r²SCAN+rVV10 shifted to the HSE06 gap gives C6H12MnN8O2 [#15] a refractive index at 589 nm (at 42° from a) of 1.56, a refractive index at 589 nm (at 45° from c) of 1.78 and a refractive index at 589 nm (along b) of 2.07.
r²SCAN shifted to the HSE06 gap gives CaB6O10 [P21/c] a refractive index at 589 nm (at 10° from a) of 1.58, a refractive index at 589 nm (along b) of 1.59 and a refractive index at 589 nm (at 37° from c) of 1.62.
r²SCAN+U shifted to the HSE06 gap gives Ba4Mn3O7(BO3) [#38] a refractive index at 589 nm (along a) of 2.19, a refractive index at 589 nm (along b) of 2.13 and a refractive index at 589 nm (along c) of 2.15.
r²SCAN+rVV10 shifted to the HSE06 gap gives AgV2F12 [#2] a refractive index at 589 nm (at 30° from c) of 1.76, a refractive index at 589 nm (at 8° from b) of 1.87 and a refractive index at 589 nm (at 37° from a) of 1.89.
r²SCAN shifted to the HSE06 gap gives Hf2Pd2AlSb [I-42d] a refractive index at 589 nm (across c) of 4.77 and a refractive index at 589 nm (along c) of 5.00.
r²SCAN+rVV10 shifted to the HSE06 gap gives ZnC4N4H2S6 [#60] a refractive index at 589 nm (along a) of 2.37, a refractive index at 589 nm (along b) of 2.15 and a refractive index at 589 nm (along c) of 1.95.
r²SCAN+U shifted to the HSE06 gap gives Fe2Cr3O12 [#14] a refractive index at 589 nm (at 22° from c) of 2.37, a refractive index at 589 nm (along b) of 2.40 and a refractive index at 589 nm (at 13° from a) of 2.40.
r²SCAN+rVV10 shifted to the HSE06 gap gives Rb2TiI4Cl2 [#12] a refractive index at 589 nm (at 46° from a) of 2.42, a refractive index at 589 nm (at 38° from c) of 2.86 and a refractive index at 589 nm (along b) of 4.37.
r²SCAN+rVV10 shifted to the HSE06 gap predicts that Ba9As4S15 [R3m] has a refractive index at 589 nm (across c) of 2.40 and a refractive index at 589 nm (along c) of 2.32.
r²SCAN+rVV10 shifted to the HSE06 gap predicts that BiCu2InSe4 [#121] has a refractive index at 589 nm (across c) of 4.12 and a refractive index at 589 nm (along c) of 3.91.
r²SCAN shifted to the HSE06 gap predicts that LiCaNpN3 [#11] has a refractive index at 589 nm (at 31° from c) of 2.43, a refractive index at 589 nm (at 44° from a) of 2.78 and a refractive index at 589 nm (along b) of 3.09.
r²SCAN+rVV10 shifted to the HSE06 gap gives Pt2Se3S [P-3m1] a refractive index at 589 nm (across c) of 5.13 and a refractive index at 589 nm (along c) of 3.07.
r²SCAN+U shifted to the HSE06 gap gives Ba3YTi2O8 [#2] a refractive index at 589 nm (nearly perpendicular to the ab plane) of 1.66, a refractive index at 589 nm (at 35° from a) of 2.07 and a refractive index at 589 nm (at 50° from b) of 2.22.
r²SCAN shifted to the HSE06 gap predicts that Cs2NaCrH6 [P-3m1] has a refractive index at 589 nm (across c) of 1.68 and a refractive index at 589 nm (along c) of 1.67.
r²SCAN+rVV10 shifted to the HSE06 gap predicts that FrTl3Cl8 [P-3m1] has a refractive index at 589 nm (across c) of 1.76 and a refractive index at 589 nm (along c) of 1.84.
r²SCAN+rVV10 shifted to the HSE06 gap predicts that Rb2PdI3Br [#38] has a refractive index at 589 nm (along a) of 1.74, a refractive index at 589 nm (along b) of 2.24 and a refractive index at 589 nm (along c) of 2.17.